{"compound": "amorphous SiO2 with a methylated surface, used as a model of SiOCH, having 2.8 Si-CH3 and 1.4 OH per square nanometer", "system": "reaction O-H* + Ru(EtCp)(dmpd) → O-Ru(EtCp)* + Hdmpd (Ru(EtCp)(dmpd) = (2,4-dimethylpentadienyl)(ethylcyclopentadienyl)ruthenium) at a full inhibitor layer of bis(dimethylamino)dimethylsilane (bound by SiMe2(NMe2)2 + H* → SiC4H12N* + C2H7N; 0.7 per nm²), simulation cell cross-section 1.45 nm²", "method": "r2SCAN+rVV10", "remark": "one patch of a glass that a learned potential made; the slab may have a lower form", "partial charge of the reacting O atom at the transition state from Bader analysis [e]": -1.43, "partial charge of the reacting H atom at the transition state from Bader analysis [e]": 0.47, "partial charge of the reacting Ru atom at the transition state from Bader analysis [e]": 0.81, "partial charge of the reacting C atom at the transition state from Bader analysis [e]": -0.17}
{"compound": "Si substituting for Mo at the asymmetric 60° grain boundary (-9 3 4)/(-5 -1 20) in C11b MoSi2", "system": "antisite coverage 1.66 atoms/nm², most stable arrangement identified", "method": "RPBE", "remark": "not checked against measurements", "average segregation energy per antisite atom relative to a substitutional site in bulk MoSi2 (negative if bound) [eV]": -4.37}
{"compound": "sinoite (disilicon dinitride oxide)", "system": "vacancy-B pair (V_N–B_Si), charge state -1, total spin 1/2, approximate point group C1", "method": "r2SCAN on HSE06 geometries", "remark": "this charge is never the stable one", "net unpaired spin on all boron atoms combined [electrons]": 0.29, "net unpaired spin on all nitrogen atoms combined [electrons]": 0.16, "net unpaired spin on all oxygen atoms combined [electrons]": 0.09, "net unpaired spin on all silicon atoms combined [electrons]": 0.46}
{"compound": "H interstitial in an amorphous In-Zn mixed oxide (In:Zn = 1:2 by moles of metal)", "system": "averaged over sites", "method": "HSE06 + transition-state theory with r2SCAN prefactors", "remark": "a learned potential made the glass; not checked against measurements; only 5 of 28 sites gave a value; in r2SCAN it would probably ionise first at some sites; a larger cell would probably lower r2SCAN's barrier at most sites", "log10(rate/s⁻¹) at T = 100 °C, hydroxyl formation from H bound to metal, lowest-barrier hop, defect charge -1": 0.2, "log10(rate/s⁻¹) at T = 250 °C, hydroxyl formation from H bound to metal, lowest-barrier hop, defect charge -1": 3.9, "log10(rate/s⁻¹) at T = 400 °C, hydroxyl formation from H bound to metal, lowest-barrier hop, defect charge -1": 6.0}
{"compound": "Si0.5Ge0.5(100)-(2×1), with one H on each dimer atom", "system": "O atom (in C2H5O2; bonded to H and C) of reacted acetic acid (turned into C2H5O2 (with H from the slab, on Si)), coverage 0.82 per nm²", "method": "r2SCAN+rVV10", "remark": "one random arrangement of the alloy; other products may be lower", "interatomic distance between bonded O and H atoms [angstrom]": 0.97, "interatomic distance between bonded O and C atoms [angstrom]": 1.41, "height z (z = 0 at the top heavy atom of the adsorbate-free surface) [angstrom]": 1.5}
{"compound": "SiO2 on Si(001)", "system": "Si atom (bonded to 4 O at 1.61 to 1.63 Å; 3.0 Å from the defect's centre; 5.3 Å into the amorphous SiO2 from the interface) at a Si dangling bond (backed by three O) (charge 0; spin moment 1 μB; 3.1 Å into the amorphous SiO2 from the interface) in a stack", "method": "DFT-HSE06", "remark": "one small model of the interface", "q_IAO(Si) in the ground state [e]": 1.84}
{"compound": "cubic gallium phosphide", "system": "H-Zn pair (H_i–Zn_Ga), charge 0, C3v symmetry, local vibrational mode: the 3rd highest of 4, 2-fold degenerate, in a phonon gap", "method": "DFT-r2SCAN", "remark": "less sure, as it changed much in a smaller cell", "squared amplitude of the normalized mass-weighted eigenvector on a P atom 1.41 Å from the defect H": 0.32, "fractional contribution of the defect's hydrogen atom to the kinetic energy of the mode": 0.18, "fraction of the mode's kinetic energy on a nearby Ga atom (larger contribution of 2 such atoms)": 0.04, "fraction of the mode's kinetic energy on a nearby Ga atom (smaller contribution of 2 such atoms)": 0.04, "fraction of the mode's kinetic energy on a nearby P atom (larger contribution of 2 such atoms)": 0.03, "fraction of the mode's kinetic energy on a nearby P atom (smaller contribution of 2 such atoms)": 0.03}
{"compound": "amorphous InGaZnO4 with a low mass density of 5.24 g cm⁻³", "system": "O atom (bonded to 1 Ga and 2 Zn; 3.40 Å from the defect) at interstitial H (charge -1; as H on metal; nearest metals Zn at 1.7 Å, Zn at 1.8 Å, Ga at 3.3 Å, In at 3.5 Å and In at 3.6 Å)", "method": "HSE06 on r2SCAN geometries", "remark": "such values missed their lab check; a learned potential made the glass; usually not the lowest form at this charge; includes a lasting rearrangement of the glass", "¹⁷O C_Q [MHz]": 4.43}
{"compound": "Dy-doped m-Hf0.5Zr0.5O2 (P21/c), 18.8 cat% Dy, with 4.69% compensating O vacancies", "system": "no applied stress, one SQS realization with cell contents Hf13Zr13Dy6O61", "method": "DFT-HSE06", "remark": "not checked against measurements", "average high-frequency dielectric constant ε∞": 4.21}
{"compound": "BH3 adsorbed on the Mo(321) surface", "method": "detailed balance with unit sticking on RPBE//rev-vdW-DF2", "remark": "the same calculation in rev-vdW-DF2 missed its lab check on binding energies", "lg(k_des/s⁻¹) at T = 200 °C": -7.9, "lg(k_des/s⁻¹) at T = 300 °C": -3.7, "lg(k_des/s⁻¹) at T = 400 °C": -0.7}
{"compound": "*Ti(C2H4)F3 → *TiF3 + *C2H4 on the Al-terminated (110) facet of Al3Ti", "method": "RPBE//rev-vdW-DF2", "reaction barrier measured from the adsorbed reactant [eV]": 0.79}
{"compound": "V_O filled by two H in amorphous In-Zn-O, In:Zn = 1:5", "method": "DD-PBE0", "remark": "a learned potential made the glass; not checked against measurements; in r2SCAN it would probably ionise first at some sites", "standard deviation over sites of the lowest single-hop migration barrier for H moving between metal atoms, charge state 0 [eV]": 0.22}
{"compound": "the aqueous cleavage of the Si-O bond of Si(CH3)3-OSiH3 (a cluster model of a low-k organosilicate) by HF with H3PO4", "system": "3 further explicit waters, etchant at 1 mol/L, its parts already together, direct path with no adduct", "method": "ωB97M-V/SMD//B3LYP-D4", "remark": "this method missed its lab check", "relative Gibbs energy of the pre-reactive complex (25 °C, separated reactants as zero) [kJ mol⁻¹]": 24.4, "Gibbs energy of activation Δ‡G with respect to the separate reactants (Si-F forms as Si-O breaks, transfer of 4 H, T = 25 °C) [kJ mol⁻¹]": 99.6, "ΔG(separated reactants → product complex) at 25 °C [kJ mol⁻¹]": 20.8}
{"compound": "second transition state in the aqueous cleavage of the Sn-N bond of Sn(OH)3-NHSn(OH)3 (a cluster model of the oxidised surface of a nitride of Sn) by HF with H3O⁺", "system": "3 further explicit waters, etchant at 1 mol/L, its parts already together, a path on which the metal first binds the new group; at this point: Sn-N breaks", "method": "B3LYP-D4/C-PCM", "length of the Sn–N bond to the leaving group [angstrom]": 3.272, "imaginary frequency (absolute value) [cm^-1]": 171}
{"compound": "amorphous In-Ga-Zn oxide (In:Ga:Zn = 1:4:1)", "system": "Ga atom (bonded to 4 O; 2.93 Å from the defect) at an O vacancy holding two H (charge 0; as two H on metals; the missing O was bonded to 1 In and 2 Ga; nearest metals Ga at 2.1 Å, Ga at 2.4 Å, In at 2.5 Å, Ga at 2.9 Å and Ga at 3.3 Å)", "method": "HSE06 on r2SCAN geometries", "remark": "such values missed their lab check; a learned potential made the glass", "⁷¹Ga C_Q [MHz]": -11.8}
{"compound": "the gas-phase ligand exchange Ti(CH3CH(CH3)O)4 + AlH3 → TiH(CH3CH(CH3)O)3 + AlH2(CH3CH(CH3)O)", "method": "collision-limit rate theory on PBE0-D3(BJ)//ωB97X-D3(BJ)", "remark": "not checked against measurements; no saddle was found, and the real rate may be far lower; the pair may be trapped as a complex", "log10 of an upper limit on the rate constant (cm³ molecule⁻¹ s⁻¹) at 100 °C in the high-pressure limit": -9.6, "log10 of an upper limit on the rate constant (cm³ molecule⁻¹ s⁻¹) at 200 °C in the high-pressure limit": -9.4, "log10 of an upper limit on the rate constant (cm³ molecule⁻¹ s⁻¹) at 300 °C in the high-pressure limit": -9.3, "log10 of an upper limit on the rate constant (cm³ molecule⁻¹ s⁻¹) at 400 °C in the high-pressure limit": -9.3}